Task: estimate the DFT-r2SCAN result for BaAu₂GaGe [I4̄m2].
Answer: electric field gradient (EFG) Vzz at gold nuclei -7.70 ×10²¹ V/m² and Au quadrupolar asymmetry parameter ηQ 0.46

Q: What does DFT-r2SCAN give for the 193Ir Mössbauer spectrum of Ag₃IrCl₆F₂ [C2/m]?
A: The ΔEQ(Ir) is -0.44 mm/s, the electric field gradient (EFG) Vzz at iridium nuclei is -2.88 ×10²¹ V/m² and the Ir quadrupolar asymmetry parameter ηQ is 0.09.

Q: What does r²SCAN + SOC give for CoNiRh [I4mm]?
A: The Rh orbital moment for magnetization along the c axis is 0.057 Bohr magnetons and the orbital contribution to the Rh magnetic moment with spins oriented along the a axis is 0.066 Bohr magnetons.

Q: What does DFT-r2SCAN give for the 197Au Mössbauer spectrum of Ag3Au2Zn4 [C2/m]?
A: The ΔEQ(Au) is -0.18 mm/s.

Q: What does DFT-r2SCAN give for FrHg₃F₉ [P6/mmm]?
A: The electric field gradient (EFG) Vzz at mercury nuclei is 5.55 ×10²¹ V/m², the Hg quadrupolar asymmetry parameter ηQ is 0.92, the magnitude of the Hg quadrupole coupling constant is 51.9 MHz and the highest Hg NQR frequency is 29.4 MHz.

Q: What does r²SCAN + SOC give for free carriers (electrons) in yttrium pentaphosphide [P2₁/m] (remark: The undoped crystal's own electrons and holes change the coefficient by 10 μV/K or more up to 10¹⁹ per cm³ at 600 K and up to 10¹⁹ at 900 K, and the second set's often at heavier doping and lower temperature too. Those values hang on the gap, and on giving electrons and holes the same relaxation time. r2SCAN usually makes a gap too narrow. HSE06 gives these bands a gap of 0.70 eV)?
A: The peak relaxation-time-normalized power factor at 900 K with S at least 100 μV K⁻¹ in absolute value is 21 ×10¹⁰ W/(m K² s).

Q: What does r²SCAN+rVV10 give for P3121 IrGe4(0001) on C2/m HgCdO2(100) (remark: this method failed a lab check: work of separation)?
A: The W_sep is 1.35 J m-2.

Task: estimate the DFT-r2SCAN result for V3Al [P4/mmm] (remark: The state that began with all its spins parallel has lost its moments, and lies 89 meV per spin above this order in r2SCAN, which is far less than parallel spins do in the model. So its spins don't follow the model, and none of these values can be relied on).
Answer: Weiss temperature θW -848 K

Task: estimate the DFT-HSE06 result for a vacancy–F defect pair (V_O–F_O) in rhombohedral lanthanum aluminate (remark: shallow levels aren't counted).
Answer: upper limit of the stable charge-state range 3 e and lowest charge at which the defect is stable 1 e

Q: What does DFT-r2SCAN give for Ca2MnAlSe5 [Cmc21]?
A: The RMS atomic displacement (Al, a axis, 298 K) is 0.100 Å, the root mean square displacement (RMSD) of Al along the crystallographic b axis at 298 K is 0.115 Å, the rms thermal displacement of Al atoms parallel to c at 298 K is 0.114 Å, the RMS atomic displacement (Se, a axis, 298 K) is 0.107 Å, the root mean square displacement (RMSD) of Se along the crystallographic b axis at 298 K is 0.126 Å and the rms thermal displacement of Se atoms parallel to c at 298 K is 0.113 Å.

Q: What does HSE06 + SOC give for holes in SrCa₂Te₃ [P3̄m1]?
A: The Seebeck coefficient at 600 K and a carrier concentration of 1e+21 cm⁻³ is 43 uV/K.

Task: estimate the r²SCAN + SOC result for ZrFe2SiC [Cmcm].
Answer: orbital moment μL of Fe for b-axis magnetisation 0.052 Bohr magnetons and orbital contribution to the Fe magnetic moment with spins oriented along the a axis 0.034 Bohr magnetons

Task: estimate the r²SCAN + SOC result for holes in Ag4HgGe2S7 [Cc] (remark: The undoped crystal's own electrons and holes change the coefficient by 10 μV/K or more up to 10¹⁹ per cm³ at 900 K, and the second set's often at heavier doping and lower temperature too. Those values hang on the gap, and on giving electrons and holes the same relaxation time. r2SCAN usually makes a gap too narrow. HSE06 gives these bands a gap of 1.62 eV).
Answer: Seebeck coefficient at room temperature and a carrier concentration of 1e+21 cm⁻³ 40 uV/K

Q: What does r²SCAN+rVV10 with HSE06 band edges give for interstitial Te (Teᵢ) in Sn₃TeSe₈ [R3̄m] (defect formation energy minimized over growth conditions) (remark: further charges may be stable)?
A: The energy of formation for net charge +2 with the electron chemical potential at the VBM is 0.49 eV, the energy of formation for net charge +1 with the electron chemical potential at the VBM is 0.74 eV and the energy of formation for net charge 0 with the electron chemical potential at the VBM is 1.04 eV.

Q: What does r²SCAN + SOC give for holes in hexagonal GST [P3̄m1] (remark: The undoped crystal's own electrons and holes change the coefficient by 10 μV/K or more up to 10¹⁸ per cm³ at 300 K, up to 10¹⁹ at 600 K and up to 10²⁰ at 900 K, and the second set's often at heavier doping and lower temperature too. Those values hang on the gap, and on giving electrons and holes the same relaxation time. r2SCAN usually makes a gap too narrow. HSE06 gives these bands a gap of 0.25 eV)?
A: The Seebeck coefficient at 900 K and a carrier concentration of 1e+18 cm⁻³ is 66 uV/K, the Seebeck coefficient at 900 K and a carrier concentration of 1e+19 cm⁻³ is 115 uV/K and the Seebeck coefficient at 900 K and a carrier concentration of 1e+21 cm⁻³ is 94 uV/K.

Q: What does DFT-r2SCAN give for BaScPd [P4/nmm]?
A: The ρλ product along the least favorable axis is 95.2 ×10⁻¹⁶ Ω m².

Task: estimate the r²SCAN + SOC result for WMnCo₂ [P4/mmm].
Answer: W orbital moment for magnetization along the c axis -0.127 Bohr magnetons, orbital contribution to the W magnetic moment with spins oriented along the a axis -0.089 Bohr magnetons and orbital contribution to the Mn magnetic moment with spins oriented along the a axis 0.011 Bohr magnetons

Task: estimate the DFT-r2SCAN result for Y2RhIr4B4 [Fmmm].
Answer: electric field gradient (EFG) Vzz at rhodium nuclei -4.75 ×10²¹ V/m²

Task: estimate the r²SCAN + SOC result for FePd6Zn2 [P42/mnm].
Answer: Fe orbital moment for magnetization along the c axis 0.047 Bohr magnetons and orbital contribution to the Fe magnetic moment with spins oriented along the a axis 0.043 Bohr magnetons

Task: estimate the DFT-r2SCAN result for Ba₂CaPt₂ [P4/mbm].
Answer: electric field gradient (EFG) Vzz at platinum nuclei -7.44 ×10²¹ V/m² and Pt quadrupolar asymmetry parameter ηQ 0.73

Q: What does DFT-HSE06 give for PrZn₃P₃ [P6₃/mmc]?
A: The undoped conductivity σ divided by scattering time τ at room temperature is 0.00039 ×10¹⁸ per Ω m s, the undoped conductivity σ divided by scattering time τ at 600 K is 0.091 ×10¹⁸ per Ω m s and the undoped conductivity σ divided by scattering time τ at 900 K is 0.71 ×10¹⁸ per Ω m s.

Q: What does DFT-r2SCAN give for ErPdIn [P-62m]?
A: The a* coordinate in CIELAB color space is -1.

Q: What does DFT-r2SCAN give for Sc3NiAu2Zn3 [P-62m]?
A: The magnitude of the Au quadrupole coupling constant is 177 MHz and the highest Au NQR frequency is 88.6 MHz.

Q: What does DFT-HSE06 give for P on Si's site in Cu2CdSiSe3S [Cm]?
A: The (+1/0) donor level above the valence band is 1.30 eV, the donor ionization energy (+1/0) is 0.37 eV, the acceptor ionization energy (0/−1) is 1.49 eV and the (0/−1) acceptor level below the conduction band is 0.18 eV.